Simulation summary

Ca2 Cu2 La1 Sc1 Se6 (No. 2), 2/2 superlattice / HSE06 / average distance from La to its 6 nearest neighbors: 2.948 Å